compound  space group  system  experiment  method  remark  result
Zn₃Se₂Te  I4̄m2  point defect S_Se, substitution level 1/10  -  optB88-vdW  doubtful: it includes the strain energy of another functional's geometry  substitution energy E_sub -0.36 eV
Ag₂CrGaF₈  Cmmm  (010) slab, 11.4 Å thick layer  -  HSE06 hybrid DFT  -  ⟨d_NN⟩ 1.977 Å; slab thickness d between the centres of the outermost atoms 10.30 Å; minimum nearest-neighbour distance 1.818 Å
SrY₂Sn₉  P4/mmm  point defect Sc_Y, substitution level 1/4  -  GAM  -  N(E) within ~0.4 eV of E_F 0.502 states/eV per atom
WIr₈  I4/mmm  -  -  r²SCAN+SOC  -  N(E) within ~0.4 eV of E_F 0.745 states/eV per atom
KTlCl4  I41/a  (001) surface, 3.8 Å film  -  r2SCAN meta-GGA  -  electron affinity 4.54 eV
Ni₂AgSi  -  (110) film, ~8 Å thick, indexed on the ordered crystal's axes, outermost Ag replaced by Zn  -  GGA-PBEsol  -  N(E) within ~0.2 eV of E_F 0.478 states/eV per atom
CuCrO₂  Cmcm  point defect Pb_Cu, substitution level 1/8  -  HSE06 hybrid DFT  doubtful: it includes the strain energy of another functional's geometry  substitution energy E_sub 2.30 eV
Zr₂N₂O  C2/m  (001) slab, 12.2 Å thick layer  -  HSE06 hybrid DFT  -  ionization potential (IP) 6.02 eV
Re₂SeTe₃  P1̄  neutral point defect Oᵢ, 36-atom supercell  -  PBE0  -  calculated maximum gap around the Fermi energy 1.662 eV; calculated electronic gap between occupied and empty levels 1.662 eV
AgCu₄Al₃  Pmma  point defect Pb_Ag, substitution level 1/4  -  HSE06 hybrid DFT  -  N(E) within ~0.4 eV of E_F 0.195 states/eV per atom
Sc₃CoAl₃Sn₂  P31m  point defect Cd_Al, substitution level 1/9  -  HSE06 hybrid DFT  -  substitution energy E_sub 0.68 eV
stannite Cu₂ZnGeSe₄  -  point defect Sn_Se, substitution level 1/16  -  r²SCAN+D3(BJ)  -  substitution energy E_sub 2.17 eV
Sr2MgIn2  P4/mbm  (100) surface, 15.8 Å film  -  vdW-DF2  doubtful: it includes the strain energy of another functional's geometry  specific surface energy 0.51 J m-2
CoNi₅  Cmmm  -  -  r²SCAN+rVV10  -  atomic volume 10.4 Å^3/atom
Mg₂Rh₅CoB₂  P4/mbm  point defect Zn_Mg, substitution level 1/8  -  GGA-PBEsol  -  N(E) within ~0.4 eV of E_F 0.569 states/eV per atom; spin polarization near the Fermi level -34.81 %; total spin magnetic moment of the cell 10.92 μ_B; max. atomic spin moment m_s 2.033 μ_B
Si7C2Ge5  C2  Ga substituting for Si (site 4 of 4), 1 in 21  -  r²SCAN+SOC  doubtful: it includes the strain energy of another functional's geometry  substitution energy E_sub 0.38 eV
Ag₂HgBr₄  I4̄2m  point defect Se_Br, substitution level 1/20  -  DD-RSH-CAM  doubtful  calculated maximum gap around the Fermi energy 2.208 eV
FrK2Au3Bi2  R-3m  -  -  GAM  -  atomic volume 37.7 Å^3/atom
Y₆Al₂C  Fm3̄m  -  -  GGA-PBEsol  -  ν_H 0.209; aggregate compressional wave velocity V_P 5.229 km/s; transverse sound velocity v_t of the polycrystalline aggregate 3.171 km/s; Debye temperature from elastic constants 359.2 K
CoPt₂Cu  I4/mmm  (100) slab, 7.6 Å thick layer  -  GGA-PBEsol  -  net spin moment 0.65 μB per atom
Cu₂ZnSiS₄  Pmn2₁  point defect Bi_Zn, substitution level 1/4  undoped Cu2ZnSiS4 (orthorhombic wurtz-stannite, Pmn21): optical gap 3.25 eV (optical band edge)  HSE06 hybrid DFT  -  calculated maximum gap around the Fermi energy 1.089 eV; calculated electronic gap between occupied and empty levels 1.089 eV; total spin magnetic moment of the cell 1 μ_B; max. atomic spin moment m_s 0.308 μ_B
Ru3Co  P-6m2  neutral C interstitial, 36-atom cell  -  r2SCAN meta-GGA  -  largest displacement of a host atom 0.180 Å
Gd₃Cu₃Sb₄  I4̄3d  neutral point defect v_Cu, 40-atom supercell  -  GGA-PBEsol  -  average outward displacement of the defect's nearest neighbors -0.067 Å; largest displacement of a host atom 0.145 Å
BaCa₂MgSe₄  Cmcm  -  -  PBEsol+D3(BJ)  doubtful: it includes the strain energy of another functional's geometry  E_f -1.81 eV/atom
MgCd₃Hg₂Te₆  P1  point defect Sb_Te (site 1 of 6), substitution level 1/12  -  HSE06 hybrid DFT  -  calculated maximum gap around the Fermi energy 0.709 eV; calculated electronic gap between occupied and empty levels 0.000 eV
InAl₃B₄As₈  Cm  neutral point defect Al_As (site 1 of 8), 48-atom supercell  -  r2SCAN meta-GGA  -  average outward displacement of the defect's nearest neighbors 0.002 Å; largest displacement of a host atom 0.660 Å
Cs2AlH4F  P4/mmm  -  -  SevenNet-l3i5 (machine-learned potential)  -  second-order elastic constant C44 11.96 GPa; largest normal-mode wavenumber at the simulation cell's Brillouin-zone center 1525 cm^-1; mixing enthalpy with respect to P4/mmm Cs₂AlF₅ and P4/mmm Cs₂AlH₅ 38.01 meV per atom; ν_H 0.220; aggregate compressional wave velocity V_P 3.016 km/s; transverse sound velocity v_t of the polycrystalline aggregate 1.807 km/s
Mo₃B₂  P4/mbm  point defect Mg_Mo (12-fold site), substitution level 1/18  -  GGA-PBEsol  doubtful  substitution energy E_sub 0.42 eV
Cu₂HgSiSe₂Te₂  Fmm2  -  -  PET-MAD-S 1.6 (machine-learned potential)  -  shear modulus (VRH average) 23.04 GPa; E_VRH 60.92 GPa; largest normal-mode wavenumber at the simulation cell's Brillouin-zone center 369.4 cm^-1; ν_H 0.322; aggregate compressional wave velocity V_P 3.733 km/s; transverse sound velocity v_t of the polycrystalline aggregate 1.912 km/s
Sc₂CoIn  P4/mmm  -  -  PBEsol+DMFT  -  calculated bandgap 0.00 eV
Pd₅Zn₄Al  P4/mmm  (110) slab, 6.6 Å thick layer  -  HSE06 hybrid DFT  doubtful: it includes the strain energy of another functional's geometry  specific surface energy 1.22 J m-2
Cd₂Hg₂SSe₃  P3m1  -  -  r2SCAN meta-GGA  doubtful: the gap is so narrow that the bands may be crossed or inverted  calculated minimum direct band gap 0.083 eV